Simulation summary

When the aqueous species Co(C4H4NO2)(H2O)5⁺ (octahedral, quartet, ligand bound by 1 amide N; ligand, in any protonation state: succinimidate) is calculated with ωB97M-V/SMD//B3LYP-D4 with no outer waters, the Wiberg bond order from Co to the ligand's amide N is 0.23, the WBI_min(Co–OH2) is 0.14 and the maximum Co–OH₂ Wiberg bond index is 0.16.